amorphous Si3N4 with 4.3 NH2 and 4.3 NH per nm², carrying the product of N-H* + Ru(EtCp)2 → N-Ru(EtCp)* + EtCpH, H2 adsorbed, in-plane cell area 1.16 nm² by transition-state theory on HSE06-D3(BJ)//r2SCAN+rVV10 (remark: not checked against measurements; one patch of a glass that a learned potential made; the precursor's own reaction is doubtful; the slab has a lower form) => Arrhenius desorption activation energy of the intact molecule at 250 °C 0.05 eV, 150 °C rate constant for desorption as the intact molecule, as log10(k/s⁻¹) 12.3, 250 °C rate constant for desorption as the intact molecule, as log10(k/s⁻¹) 12.4, 350 °C rate constant for desorption as the intact molecule, as log10(k/s⁻¹) 12.5, 450 °C rate constant for desorption as the intact molecule, as log10(k/s⁻¹) 12.5
bare Ru(0001) surface, tricarbonyl(1,3-cyclohexadiene)ruthenium adsorbed on a full inhibitor layer of aniline (bound by aniline → C6H6N* + ½ H2; 1.9 per nm²), in-plane cell area 1.57 nm² by transition-state theory on r2SCAN+rVV10 (remark: not checked against measurements; with estimated vibrations) => Arrhenius desorption activation energy of the intact molecule at 250 °C 0.81 eV, log10 of the frequency factor for molecular desorption in s⁻¹ at 250 °C 18.1, 150 °C rate constant for desorption as the intact molecule, as log10(k/s⁻¹) 8.4, 250 °C rate constant for desorption as the intact molecule, as log10(k/s⁻¹) 10.3, 350 °C rate constant for desorption as the intact molecule, as log10(k/s⁻¹) 11.5